Ba₂SrCr₂O₇ (I4/mmm) / PBE+U / highest spin moment of any atom 2.090 Bohr magnetons
NiAuSn8 (C222) / r²SCAN / calculated bandgap 0.00 eV